Simulation summary

[rev-vdW-DF2//r2SCAN+rVV10] amorphous InGaZnO4 surface bearing 6.9 OH groups per nm², reaction HfCl4 → HfCl4* (between the inhibitors) at a full inhibitor layer of (dimethylamino)trimethylsilane (bound by SiMe3(NMe2) + H* → SiC3H9* + C2H7N; 3.4 per nm²), less one molecule per cell,, lateral cell area: 1.16 nm² (remark: not checked against measurements; one patch of a glass that a learned potential made; the slab has a lower form; the top may be a constrained point on the way into the layer): energy of the transition state with respect to the separated reactants = -0.05 eV, energy barrier with respect to the adsorbed state = 0.39 eV
[HSE06 ΔSCF on r2SCAN geometries] amorphous In-Ga-Zn-O (In:Ga:Zn = 3:1:2), O atom (neighbours Ga at 1.87 Å (which has 4 O), Zn at 1.96 Å (4 O), Zn at 2.04 Å (4 O), In at 2.17 Å (5 O)), melt-quench model no. 1, without defects (remark: not checked against measurements; a learned potential made the glass): O 1s chemical shift in binding energy, referenced to the average of all O sites in the defect-free film = 0.68 eV
[non-spin-polarized r2SCAN+rVV10//rev-vdW-DF2 in VASP] CH3* → CH2* + H* on the (111) surface of Al3Sc (remark: the same calculation in rev-vdW-DF2 missed its lab check; these minima needn't be the lowest): forward barrier height from the neighboring reactant-side minimum to the saddle point = 1.012 eV, reverse activation energy relative to the adjacent product-side local minimum = 1.325 eV
[LAK on r2SCAN geometries] amorphous In-Ga-Zn-O (In:Ga:Zn = 5:1:3), In atom (neighbours O at 2.11, 2.11, 2.12, 2.14 and 2.15 Å; nearest metal Ga at 3.05 Å; 4.4 Å from the defect) at an O vacancy (charge +1; the missing O was bonded to 3 In and 1 Zn; nearest metals Zn at 1.8 Å, In at 2.1 Å, In at 2.2 Å, In at 2.8 Å and Zn at 3.0 Å) (remark: not checked against measurements; a learned potential made the glass; it may ionize in a larger cell; the isotropic part lacks core polarization; this form is never the stable one in HSE06): ¹¹⁵In Fermi contact hyperfine coupling = 196 MHz, smallest-magnitude principal value of the ¹¹⁵In hyperfine tensor = 192 MHz, second-strongest principal hyperfine coupling to the indium-115 nucleus = 192 MHz, ¹¹⁵In hyperfine interaction along the principal axis of strongest coupling = 205 MHz